{"compound": "4H-SiC (P63mc) with Mn on 6.25% of the C sites (3.0×10²¹ cm⁻³)", "system": "periodic array of neutral dopants, site beside 4 Si (hexagonal), at the undoped r2SCAN lattice, site symmetry m, no spin-orbit coupling", "method": "r²SCAN", "remark": "not checked against measurements; another form is close in energy, and other methods may prefer it", "mean energy of the minority-spin Mn d level in the conduction band (above the valence band edge) [eV]": 3.89, "bottom of the minority-spin Mn d level in the conduction band (above the valence band edge) [eV]": 2.31, "top of the minority-spin Mn d level in the conduction band (above the valence band edge) [eV]": 5.84, "filling of the minority-spin Mn d level in the conduction band [%]": 0.0, "share on Mn of the minority-spin Mn d level in the conduction band [%]": 49}